Calculated properties

Compound & Symmetry & Method & Result \\
\hline
Ac$_{4}$RhIr$_{2}$ & #12 & r²SCAN & average volume per atom 32 Å³/atom \\
Ba$_{3}$Ga$_{2}$Sn$_{2}$ & #71 & r²SCAN & unscreened plasma energy of the conduction electrons 2.05 eV; lowest unscreened intraband plasma energy over electric-field directions 0.82 eV; energy of the lowest plasmon mode 10.25 eV; interband absorption edge 0.37 eV; solar absorptance of an opaque sample 57 %; visible light transmission (VLT) through a 10 nm film 26 % \\
C$_{17}$H$_{18}$Br$_{2}$N$_{2}$O & #15 & r²SCAN+rVV10 & energy above the hull (EAH) 261 meV per atom; crystal binding energy relative to isolated atoms 4.78 eV/atom; calculated density 1.80 g cm⁻³ \\
Nb$_{3}$Sb(PO$_{4}$)$_{6}$ & #146 & r²SCAN & second-order elastic constant C$_{11}$ 97.3 GPa; second-order elastic constant C$_{12}$ 39.0 GPa; second-order elastic constant C$_{13}$ 37.6 GPa; second-order elastic constant C$_{33}$ 66.6 GPa; second-order elastic constant C$_{44}$ 43.3 GPa; second-order elastic constant C$_{14}$ -15.3 GPa \\
SnGe$_{7}$Te$_{8}$ & #160 & r²SCAN+rVV10 & electric field gradient V$_{zz}$ at Sn -2.48 ×10²¹ V/m²; tin electric field gradient (EFG) asymmetry parameter 0.00 \\
Ba3CoSb2O9 & P63/mmc & HSE & computed band gap E$_{g}$ 3.6 eV \\
U$_{2}$H$_{2}$I$_{3}$Br & #156 & HSE & computed band gap E$_{g}$ 1.9 eV \\
MnIrO$_{4}$ & #109 & r²SCAN+U & absorption cross section per particle volume (C$_{abs}$/V) for a small sphere immersed in water, 400 to 700 nm 14 μm²/μm³; absorption cross section per particle volume (C$_{abs}$/V) for a small sphere immersed in water, 700 to 1350 nm 12 μm²/μm³ \\
La4RuPd2 & C2/m & r²SCAN & ε$_{2}$ at 3 eV excluding the intraband (Drude) term 15; ε$_{2}$ at 5 eV excluding the intraband (Drude) term 6.7 \\
Hf3Cr2Mn7 & R-3m & r²SCAN & magnetic moment 0.0 μB per atom \\
Ta$_{5}$In & #65 & r²SCAN & second-order elastic constant C$_{44}$ 99.5 GPa; second-order elastic constant C$_{55}$ 99.3 GPa; second-order elastic constant C$_{66}$ 48.5 GPa \\
BaSrZnO$_{3}$ & #63 & r²SCAN & distance between the nearest zinc and oxygen atoms 1.94 Å; distance between the nearest strontium and oxygen atoms 2.49 Å; distance between the nearest barium and oxygen atoms 2.75 Å \\
Li4CeO4 & Cmcm & HSE & computed band gap E$_{g}$ 3.7 eV \\
Cu$_{6}$Au$_{8}$Ga & #148 & r²SCAN & absorption cross section per particle volume (C$_{abs}$/V) for a small sphere immersed in water, 400 to 700 nm 26 μm²/μm³; absorption cross section per particle volume (C$_{abs}$/V) for a small sphere immersed in water, 700 to 1350 nm 1.6 μm²/μm³ \\
Ir$_{2}$ZnSn & #139 & r²SCAN & real dielectric function ε$_{1}$(633 nm) -0.31; imaginary permittivity ε″ at 633 nm 13 \\
Cs3BiO3 & P213 & r²SCAN+rVV10 & modulus of rigidity (G) 8.1 GPa; Young modulus 21.5 GPa; Poisson coefficient 0.33; calculated density 5.73 g cm⁻³; bulk modulus 21.2 GPa; elastic anisotropy index Aᵁ 0.64 \\
MgFe2Al10 & Cmcm & r²SCAN & distance between the nearest iron and aluminum atoms 2.48 Å; nearest-neighbour Al–Al distance 2.56 Å; distance between the nearest magnesium and aluminum atoms 3.03 Å \\
AmSeS & #14 & r²SCAN & nearest-neighbour Se–Se distance 2.56 Å; distance between the nearest americium and sulfur atoms 2.83 Å \\
VFe$_{6}$Si$_{5}$ & #71 & r²SCAN & density of states at the Fermi level 0.14 per eV per atom \\
C$_{15}$H$_{13}$N$_{3}$O$_{2}$S & #2 & r²SCAN+rVV10 & electron effective mass at 2° from the a axis 5.5 m0 \\
K2RhAgH6 & P-3m1 & r²SCAN & average Bader charge of K 0.83 e; average Bader charge of Rh 0.13 e; average Bader charge of Ag 0.22 e; average Bader charge of H -0.33 e \\
SrCaPo$_{2}$ & #166 & r²SCAN+rVV10 & average Bader charge of Sr 1.45 e; average Bader charge of Ca 1.46 e; average Bader charge of Po -1.46 e \\
La$_{2}$MnAu$_{3}$Ge$_{4}$ & #115 & r²SCAN & plasma energy 3.22 eV; square root of the mean-square Fermi velocity 5.77 ×10⁵ m/s; ρ$_{0λ}$ product 30.5 ×10⁻¹⁶ Ω m²; minimum unscreened plasma frequency 2.28 eV; highest plasma frequency ω$_{p}$ in any direction 3.60 eV; ρλ along the most favorable axis 24.2 ×10⁻¹⁶ Ω m² \\
HfSbTe & Immm & r²SCAN+rVV10 & Fermi-level DOS including spin-orbit effects 0.11 per eV per atom \\